hexagonal La2O3 (P-3m1), vacancy of O, charge -2, spin 1, on the O site with 4 La at a mean 2.39 Å, about C3v symmetry, nucleus: La with 6 O at 2.42 to 2.81 Å, with the most spin | HSE06 (remark: hardly checked against measurements for such a metal; the orbital term is left out, and may be large; the isotropic part lacks core polarization) | principal ¹³⁹La hyperfine coupling of smallest magnitude: 209 MHz | lanthanum-139 principal hyperfine constant A2 (second largest in magnitude): 209 MHz | lanthanum-139 principal hyperfine constant Azz (largest in magnitude): 221 MHz